First-principles data

formula  space group  functional  remark  result
InPdSn  F-43m  HSE06 hybrid DFT  -  C44 30.85 GPa; Poisson's ratio (Hill) 0.343; longitudinal wave speed c_L in a polycrystal 3.793 km/s; polycrystalline shear wave velocity 1.854 km/s; Θ_D (elastic) 220.9 K
Sn2CSi5  P-42m  SevenNet-0 (machine-learned potential)  -  C44 30.20 GPa; Poisson's ratio (Hill) 0.350; Vickers hardness (empirical model) 3.761 GPa; longitudinal wave speed c_L in a polycrystal 5.177 km/s; polycrystalline shear wave velocity 2.485 km/s; Θ_D (elastic) 306.2 K
HfInIrMg  F-43m  DFT (PBEsol)  -  C44 64.76 GPa; Poisson's ratio (Hill) 0.384
BaTe4Tl2  P4/nbm  PET-OMAD-S (machine-learned potential)  -  C44 10.24 GPa; Poisson's ratio (Hill) 0.251; longitudinal wave speed c_L in a polycrystal 2.247 km/s; polycrystalline shear wave velocity 1.296 km/s; Θ_D (elastic) 129.0 K
AlPdRh2  P4/mmm  MACE-MPA-0 (machine-learned potential)  -  C44 106.2 GPa; Poisson's ratio (Hill) 0.336; longitudinal wave speed c_L in a polycrystal 5.338 km/s; polycrystalline shear wave velocity 2.651 km/s; Θ_D (elastic) 364.5 K
BiCaMg  I4/mmm  PET-OMAD-S (machine-learned potential)  -  C44 16.94 GPa; Poisson's ratio (Hill) 0.257; longitudinal wave speed c_L in a polycrystal 3.526 km/s; polycrystalline shear wave velocity 2.017 km/s; Θ_D (elastic) 220.8 K
Mo3Nb2Ru4  P-3m1  PET-OMAD-S (machine-learned potential)  -  C44 50.89 GPa; Poisson's ratio (Hill) 0.387; longitudinal wave speed c_L in a polycrystal 5.492 km/s; polycrystalline shear wave velocity 2.359 km/s; Θ_D (elastic) 321.0 K
AgCu5Pt2  P4/mmm  EAM (force field)  -  C44 72.46 GPa; Poisson's ratio (Hill) 0.366; longitudinal wave speed c_L in a polycrystal 3.763 km/s; polycrystalline shear wave velocity 1.730 km/s; Θ_D (elastic) 248.4 K
NiPtSn2  P-3m1  SevenNet-0 (machine-learned potential)  -  C44 38.67 GPa; Poisson's ratio (Hill) 0.415; longitudinal wave speed c_L in a polycrystal 3.706 km/s; polycrystalline shear wave velocity 1.415 km/s; Θ_D (elastic) 177.8 K
O6SiSnZn2  R3  rigid-ion Morse (force field)  -  C44 88.99 GPa; Poisson's ratio (Hill) 0.308; longitudinal wave speed c_L in a polycrystal 7.413 km/s; polycrystalline shear wave velocity 3.905 km/s; Θ_D (elastic) 606.2 K
Mg5P4Sr  P-3m1  PET-OMAD-S (machine-learned potential)  -  C44 36.41 GPa; Poisson's ratio (Hill) 0.267; longitudinal wave speed c_L in a polycrystal 6.152 km/s; polycrystalline shear wave velocity 3.470 km/s; Θ_D (elastic) 416.9 K
Ca2Ir2ZnSi  P4mm  PET-MAD-S 1.6 (machine-learned potential)  -  C44 29.83 GPa; Poisson's ratio (Hill) 0.190; longitudinal wave speed c_L in a polycrystal 3.623 km/s; polycrystalline shear wave velocity 2.242 km/s; Θ_D (elastic) 267.3 K
BaO8SrW2  I-4m2  LDA+U  -  C44 16.24 GPa; highest Γ-point phonon frequency of the simulation cell 973.1 cm^-1; Poisson's ratio (Hill) 0.380; longitudinal wave speed c_L in a polycrystal 4.042 km/s; polycrystalline shear wave velocity 1.776 km/s; Θ_D (elastic) 231.4 K
Rh3Ti2Y  P4/mmm  DFT (PBEsol)  -  C44 46.09 GPa; Drude plasma energy ħω_p averaged over directions 3.273 eV; in-plane Drude plasma frequency 3.702 eV; orientation-averaged ρλ product 13.38 10⁻¹⁶ Ω m²; ρλ figure of merit for basal-plane transport 11.24 10⁻¹⁶ Ω m²; (ρλ)_c 21.65 10⁻¹⁶ Ω m²
Al5P3Sb2  R3m  DFT (PBEsol)  -  C44 31.04 GPa; Poisson's ratio (Hill) 0.275; Vickers hardness (empirical model) 5.545 GPa; longitudinal wave speed c_L in a polycrystal 5.987 km/s; polycrystalline shear wave velocity 3.334 km/s; Θ_D (elastic) 384.8 K
As4CaPb2Zn  I-4  PET-OMat-S (machine-learned potential)  -  C44 12.49 GPa; Poisson's ratio (Hill) 0.384; longitudinal wave speed c_L in a polycrystal 3.122 km/s; polycrystalline shear wave velocity 1.356 km/s; Θ_D (elastic) 144.6 K
La2IrAg  P4/mmm  MACE-MPA-0 (machine-learned potential)  -  C44 19.14 GPa; Poisson's ratio (Hill) 0.371; longitudinal wave speed c_L in a polycrystal 3.256 km/s; polycrystalline shear wave velocity 1.474 km/s; Θ_D (elastic) 169.3 K
F6FeSc  R-3  DFT (PBEsol)  -  C44 27.93 GPa; highest spin magnetic moment among all atomic sites 4.066 μB; Poisson's ratio (Hill) -0.088; longitudinal wave speed c_L in a polycrystal 3.919 km/s; polycrystalline shear wave velocity 2.881 km/s; Θ_D (elastic) 376.8 K
GeTa2V3  R-3m  MACE-MPA-0 (machine-learned potential)  -  C44 97.64 GPa; Poisson's ratio (Hill) 0.290; longitudinal wave speed c_L in a polycrystal 5.316 km/s; polycrystalline shear wave velocity 2.892 km/s; Θ_D (elastic) 388.7 K
Sr2TeI2  P-3m1  PET-MAD-S 1.6+D3(BJ) (machine-learned potential)  -  C44 8.00 GPa; Poisson's ratio (Hill) 0.280
Hg2Mg2Se3Te  R3m  PET-OMAD-S (machine-learned potential)  -  C44 10.48 GPa; Poisson's ratio (Hill) 0.370; longitudinal wave speed c_L in a polycrystal 3.226 km/s; polycrystalline shear wave velocity 1.467 km/s; Θ_D (elastic) 160.2 K
Zr6CN5  P-31m  PET-MAD-S 1.6 (machine-learned potential)  -  C44 129.6 GPa; Poisson's ratio (Hill) 0.229; longitudinal wave speed c_L in a polycrystal 7.911 km/s; polycrystalline shear wave velocity 4.689 km/s; Θ_D (elastic) 672.0 K
AsOsPd  F-43m  HSE06 hybrid DFT  -  C44 73.87 GPa; Poisson's ratio (Hill) 0.321; longitudinal wave speed c_L in a polycrystal 5.148 km/s; polycrystalline shear wave velocity 2.644 km/s; Θ_D (elastic) 352.1 K
InGa5As3Sb3  P3m1  PET-MAD-S 1.6 (machine-learned potential)  -  C44 29.52 GPa; Poisson's ratio (Hill) 0.253; Vickers hardness (empirical model) 4.882 GPa; longitudinal wave speed c_L in a polycrystal 4.241 km/s; polycrystalline shear wave velocity 2.438 km/s; Θ_D (elastic) 269.4 K
In2Ir  P-62m  PET-MAD-S 1.6 (machine-learned potential)  -  C44 54.15 GPa; Poisson's ratio (Hill) 0.376; longitudinal wave speed c_L in a polycrystal 3.296 km/s; polycrystalline shear wave velocity 1.472 km/s; Θ_D (elastic) 184.2 K
Cu2InSb2  P-3m1  PET-OMat-S (machine-learned potential)  doubtful: it relaxed to a cell whose proportions differ from the given one's by over 8%  C44 25.77 GPa; Poisson's ratio (Hill) 0.372; longitudinal wave speed c_L in a polycrystal 3.028 km/s; polycrystalline shear wave velocity 1.367 km/s; Θ_D (elastic) 161.9 K
C3Ge4Sn  P3m1  MACE-MPA-0 (machine-learned potential)  -  C44 27.67 GPa; Poisson's ratio (Hill) 0.311; longitudinal wave speed c_L in a polycrystal 4.525 km/s; polycrystalline shear wave velocity 2.371 km/s; Θ_D (elastic) 311.9 K
CrMoRuZr  P4mm  MACE-MPA-0 (machine-learned potential)  -  C44 51.98 GPa; Poisson's ratio (Hill) 0.359; longitudinal wave speed c_L in a polycrystal 5.569 km/s; polycrystalline shear wave velocity 2.613 km/s; Θ_D (elastic) 350.6 K
O6PbSSr  P312  PET-OMat-S (machine-learned potential)  -  C44 37.84 GPa; Poisson's ratio (Hill) 0.292; longitudinal wave speed c_L in a polycrystal 5.076 km/s; polycrystalline shear wave velocity 2.749 km/s; Θ_D (elastic) 379.6 K
LiScNiPb  F-43m  rVV10  -  C44 61.28 GPa; Poisson's ratio (Hill) 0.250; longitudinal wave speed c_L in a polycrystal 4.282 km/s; polycrystalline shear wave velocity 2.474 km/s; Θ_D (elastic) 318.7 K
Cu2HgPbTe4  I-42m  PET-OMAD-S (machine-learned potential)  -  C44 18.13 GPa; Poisson's ratio (Hill) 0.370; longitudinal wave speed c_L in a polycrystal 3.010 km/s; polycrystalline shear wave velocity 1.368 km/s; Θ_D (elastic) 147.1 K
CoHf4Pt  P4/mmm  MACE-MPA-0 (machine-learned potential)  -  C44 64.75 GPa; Poisson's ratio (Hill) 0.330; longitudinal wave speed c_L in a polycrystal 3.815 km/s; polycrystalline shear wave velocity 1.923 km/s; Θ_D (elastic) 242.0 K